Computed values

La2Au4AgGe3 (space group P-4m2), neutral Ge-on-Au antisite (site 2 of 3), 30-atom cell by DFT-PBEsol => electronic density of states near the Fermi level (within about 0.4 eV) 0.398 states/eV per atom
trigonal Pt1 Te4 Ti1 (space group P$\bar{3}$m1, #164), neutral Te-site vacancy (V$_{\mathrm{Te}}$) (next to 3 Pt), 24-atom supercell by r2SCAN+SOC => electronic density of states near the Fermi level (within about 0.4 eV) 0.514 states/eV per atom
monoclinic As3 Mo4 P1 (space group Pm, #6), neutral native As interstitial (As$_{\mathrm{i}}$), 32-atom supercell by hybrid DFT (HSE06) => electronic density of states near the Fermi level (within about 0.4 eV) 0.442 states/eV per atom
tetragonal Cu3 Sb1 Te4 (space group I$\bar{4}$2m, #121), Ag-on-Cu substitution (Ag$_{\mathrm{Cu}}$) (site 2 of 2), 1-in-12 replacement by MS1 => electronic density of states near the Fermi level (within about 0.4 eV) 0.375 states/eV per atom
tetragonal Al2 C1 Mn2 Y1 (space group P4/mmm, #123), neutral Mn-site vacancy (V$_{\mathrm{Mn}}$), 24-atom supercell by hybrid DFT (HSE06) => electronic density of states near the Fermi level (within about 0.4 eV) 0.322 states/eV per atom, spin polarization near E$_F$ -2.64 %, total spin magnetic moment of the cell 18.08 μ_B, maximum spin magnetic moment on a single atom 3.189 μ_B
Ca3Cu7ZnAg (space group R-3m) by MS-PBEl => electronic density of states near the Fermi level (within about 0.4 eV) 0.434 states/eV per atom
tetragonal Co3 Ru1 Sc4 (space group P4/mmm, #123), Ta-on-Sc substitution (Ta$_{\mathrm{Sc}}$) (next to 8 Co), 1-in-16 replacement by DFT-PBEsol => electronic density of states near the Fermi level (within about 0.4 eV) 0.561 states/eV per atom, spin polarization near E$_F$ 1.39 %, maximum spin magnetic moment on a single atom 0.280 μ_B
orthorhombic Ca1 Ni2 O5 (space group Pmmn, #59) by hybrid DFT (HSE06) => electronic density of states near the Fermi level (within about 0.4 eV) 0.002 states/eV per atom, maximum spin magnetic moment on a single atom 0.846 μ_B
WRh3 (space group P63/mmc), Nb substituting for Rh, 1 in 18 by DFT-PBEsol => electronic density of states near the Fermi level (within about 0.4 eV) 0.739 states/eV per atom
tetragonal Fe1 Hf4 Si1 (space group P4/mcc, #124) by DFT-PBEsol => electronic density of states near the Fermi level (within about 0.4 eV) 1.080 states/eV per atom
hexagonal In1 Pd1 Sr1 (space group P$\bar{6}$m2, #187) by DFT (r2SCAN) => electronic density of states near the Fermi level (within about 0.4 eV) 0.602 states/eV per atom
triclinic O1 Sr1 Y1 (space group P$\bar{1}$, #2) by DFT-PBEsol => electronic density of states near the Fermi level (within about 0.4 eV) 0.776 states/eV per atom